DFT results

isolated neutral Li–Zn diatomic system, lowest state found, head-on (180° c.m. scattering), c.m. energies by scalar-relativistic MP2 (remark: not checked against measurements) → distance of closest approach (at 1000 eV) 0.2661 Å, distance of closest approach (at 3000 eV) 0.1576 Å